First-principles data

1. MgGa2Se3Te (P1), +1.5% uniaxial strain along [010], other dimensions held: r2SCAN meta-GGA static k value 9
2. CaKRbH$_4$ (I4mm): r2SCAN meta-GGA static k value 11
3. Zn$_2$CdMgTeS$_3$ (Cm): r2SCAN meta-GGA static k value 9
4. AlKO$_2$ (P6$_3$/mmc): r2SCAN meta-GGA static k value 9